1. clean Co(0001), surface Co atom (bonded to 9 Co, and to O of the adsorbate; 0.1 Å above the adsorbate-free surface's top heavy atom; one of 5 alike) beside the adsorbed product of the step MoO2Cl2 → MoOCl2* + O*, θ = 1.19 nm⁻²: r²SCAN ΔSCF on r²SCAN+rVV10 geometries (remark: its lab check passed, but had no case like this; its calibration, in a metal, may not carry over; the product may have lower forms; about the mean of a spin-split line) Co 2p3/2 binding energy (referenced to the Fermi level, calibrated to one measured line) 778.48 eV
2. clean CoSi2(111) surface with Si–Co–Si trilayer termination, surface Co atom (bonded to 7 Si, and to Sn of the adsorbate; 0.3 Å below the adsorbate-free surface's top heavy atom) beside intact adsorbed Sn(NMe2)4, θ = 0.91 nm⁻²: RPBE ΔSCF on r²SCAN+rVV10 geometries (remark: its lab check passed, but had no case like this; partly dissociated, with a bond stretched by over 18%; its calibration, in a metal, may not carry over; at best metastable, as a reacted form is lower) Co 2p3/2 binding energy (referenced to the Fermi level, calibrated to one measured line) 778.51 eV